First-principles data

[r2SCAN+rVV10 on r2SCAN geometries] molybdenum in No. 229, decohesion at a (100) layer of phosphorus atoms substituting for molybdenum, Γ_P = 2.52 nm⁻² (1 per 4 primitive 2D cells), cell charge q = 0, cleaved between atomic planes spaced by 1.58 Å (remark: the same calculation in r2SCAN missed its lab check; r2SCAN probably overstates the clean faces' magnetism): change in relaxed ideal work of fracture per P atom (energy at the new surface minus that in the bulk, negative if embrittling) = -2.26 eV, relative change in relaxed W_sep vs. the pure crystal = -12.2 %
[rev-vdW-DF2] the reaction Co(iPr-dad)2* → Co(CH3CH(CH3)NCHCNCH(CH3)CH3)(iPr-dad)* + H* on Si-terminated CoSi2(111) precovered with 16.1 Si per nm², 1.49 nm² cell, iPr-dad: 1,4-diisopropyl-1,4-diazabutadiene (remark: the barrier may be too high, as the path starts above the reactants' lowest state): length of the breaking C-H bond in the transition state = 1.49 Å, modulus of the imaginary harmonic frequency of the transition structure on a rigid slab = 978 cm-1, net Bader charge of the adsorbate at the transition state = -1.07 e, zero-point energy contribution to the forward activation barrier = -0.19 eV
[r2SCAN+rVV10] α-Al2O3(0001) (hydroxylated, bridging OH: 15.3 nm⁻²), band of the rock of CH3 bonded to Si (4 modes per cell) at the reacting site after the step O-H* + SiMe2(NMe2)2 → O-SiMe2(NMe2)* + HNMe2, 1.4 nm² per periodic cell (remark: the product may have lower forms): contribution of the assigned motion to the band = 61 %
[r2SCAN+rVV10] MFM capacitor at 0 V (ferroelectric: Pca21 Hf0.5Zr0.5O2 (111), both electrodes: Pt (111)), 6 cation planes thick, ordered alloy, fcc Pt strained to fit the film, abrupt single-domain model, polarization counted from cubic fluorite, with 1/2 O added and 1/2 H added for each outermost cation at its top interface, polarized away from the top interface (remark: not checked against measurements; an electrode reconstructed): internal electric field along the film normal (positive along the polarization) = -3.8 MV/cm
[HSE06-D3(BJ)//r2SCAN+rVV10 with a ωB97M-V cluster correction] Si0.5Ge0.5(100)-(2×1), with one H on each dimer atom, etch step (*Ge)(*Si)(*SiH)GeF + HF(g) + H2O(g) → (*Ge)(*Si)GeF2 + *SiH2 + H2O(g) (HF breaking the Ge-Si dimer bond, with H2O as the proton's relay), at the Ge that starts bonded to F at 1.77, Si at 2.40, Si at 2.46 and Ge at 2.44 Å, whose 2.46 Å bond breaks, 1.22 nm² cell (remark: not checked against measurements; one random arrangement of the alloy): co-adsorption energy of the two reactant molecules (negative if bound) = -0.89 eV, energy of the separated products relative to the separated reactants = -0.77 eV, reaction energy from separated reactants to adsorbed products = -1.05 eV, desorption energy E_des of the volatile product = 0.28 eV
[rev-vdW-DF2] reaction Co(CH2CHCH2)(CO)3(g) + 1/6 (CH3)2NNH2(g) → Co(s) + 3/2 CH2CCH2(g) + 3/2 CO2(g) + 1/3 HCN(g) (remark: this method missed its lab check, putting depositions too far uphill): ΔE_elec of reaction = 1.49 eV, ΔG_rxn (200 °C, each gas at 1 bar) = -0.07 eV, ΔG_rxn (300 °C, each gas at 1 bar) = -0.36 eV, ΔG_rxn (400 °C, each gas at 1 bar) = -0.65 eV
[transition-state theory on HSE06-D3(BJ)//r2SCAN+rVV10] hydroxylated β-Ga2O3(010) with 5.8 terminal and 5.8 bridging OH/nm², reaction OH* + H2S → SH* + H2O (surface group's replacement), in-plane supercell area 1.37 nm² (remark: not checked against measurements; the barrier may be largely the molecule's release from another site): log10 of the surface reaction rate constant in s⁻¹, starting from the adsorbed state, at 300 °C = 10.0, log10 of the surface reaction rate constant in s⁻¹, starting from the adsorbed state, at 400 °C = 10.4
[harmonic transition-state theory on optB88-vdW//rev-vdW-DF2] the reaction Co(CO)4* → Co(CO)3* + CO* on Al/Co-terminated CoAl(110) precovered with 14.3 Al per nm², 0.91 nm² cell (remark: the same calculation in rev-vdW-DF2 missed its lab check on clean surfaces' barriers; the surface itself rearranges; no saddle was found on the path; may be too fast, as any rise to the separated fragments isn't counted): log10 of the rate constant of the forward reaction in s⁻¹ at 200 °C = 9.3, log10 of the rate constant of the forward reaction in s⁻¹ at 300 °C = 9.7, log10 of the rate constant of the forward reaction in s⁻¹ at 400 °C = 10.0, log10 of the reactive sticking probability at 300 °C = 0.0
[HSE06 on r2SCAN geometries] InP in F-43m, P vacancy at the In core of the perfect 60° dislocation, Burgers vector 1/2⟨110⟩, line along ⟨110⟩, glide plane (111), core structure: glide set, with a 5/7 ring and a single period, one defect per 16.7 Å of line (remark: not checked against measurements; includes the potential of a charged line, which depends on the cell): ε(+1/-1) − E_VBM,bulk at the core = 0.69 eV
[HSE06 on r2SCAN geometries] amorphous 1:3:2 indium-gallium-zinc oxide, Ga atom (bonded to 5 O; 3.28 Å from the defect) at an O vacancy with one H 2.6 Å away (charge -1; as H on metal; the missing O was bonded to 1 Ga and 3 Zn; the metals nearest to the vacant site are Ga at 1.5 Å, Zn at 1.7 Å, Zn at 1.8 Å, Zn at 3.0 Å and Ga at 3.3 Å) (remark: such values missed their lab check; a learned potential made the glass; metals trap two of the electrons, and in HSE06 such forms are almost never as stable as charge +1): NQCC C_Q for Ga-71 = -11.0 MHz
[B3LYP-D4/C-PCM] TS3 for Zr–O cleavage by HF in the ZrO2 cluster model Zr(OH)2F-OZr(OH)3 in aqueous solution, 3 further explicit waters, etchant at 1 mol/L, a path on which the metal first binds the new group; at this point: Zr-O breaks: Zr-O bond distance (bond to the leaving group) = 3.222 Å, unsigned wavenumber of the imaginary mode = 62 cm-1
[r2SCAN on r2SCAN+rVV10 geometries] hydroxylated monoclinic ZrO2(-111), with 4.5 bridging OH per nm², intact adsorbed N2H4, coverage 0.75 per nm²: vacuum level (VL) shift due to the adsorbate, referenced to the adsorbate-free surface = -0.44 eV
[r2SCAN ΔSCF on r2SCAN+rVV10 geometries] clean In0.5Ga0.5As(110), Xe atom (no bond to the surface) of reacted XeF2 (split into Xe (with no bond to the surface), F (on Ga) and F (on As)), adsorbate coverage of 0.69 per nm² (remark: its lab check passed, but had no case like this; the alloy is an ordered stand-in; other products may be lower): Xe 3d5/2 BE (vs. E_vac of the adsorbate-free surface, one-point calibration to experiment) = 675.17 eV
[r2SCAN+rVV10] bare gold (111) facet, etch step Cl2(g) → Cl (on 2 Au) + Cl (on 3 Au) (Cl2 breaking its Cl-Cl bond), 1.16 nm² slab cell (remark: not checked against measurements; a structure isn't fully relaxed): E_a from the initial state of the path = 0.00 eV, E_TS relative to the separated reactants = -0.62 eV, reverse barrier = 2.08 eV, E_a,overall (largest rise from any state to a later one) = 0.00 eV
[PBEsol] alpha-cristobalite SiO2 (101) surface carrying 4.9 × 10¹⁴ single silanols/cm², band of the symmetric N-C stretch of CH3 bonded to N (3 modes per cell) at the reacting site after the step Zn-O-H* + Hf(NMe2)4 → Zn-O-Hf(NMe2)3* + HNMe2 (earlier: ZnMe2 binds at O-H and loses Me as CH4, then H2O replaces the grafted group's Me with OH, releasing CH4), 1.6 nm² per periodic cell (remark: such values missed their lab check in r2SCAN+rVV10; the product may have lower forms): mean harmonic wavenumber weighted by IR intensity = 955 cm-1
[r2SCAN] bixbyite indium sesquioxide in No. 206, vacancy–F complex (v_In–F_i), In site type: 6 × O at mean 2.19 Å, spin polarization 2 μB at q = 0 and 1 μB at q = -1 (remark: the same atoms are lower as another defect; one charge is never the lowest (negative U); such values missed their lab check): relaxation energy in charge state 0, from the equilibrium geometry of charge state -1 = 0.94 eV, Huang–Rhys factor S for relaxation in charge state 0 from the geometry of charge state -1 = 33, ħΩ (charge 0, 0/-1 configuration coordinate) = 24 meV, ħΩ (charge -1, 0/-1 configuration coordinate) = 28 meV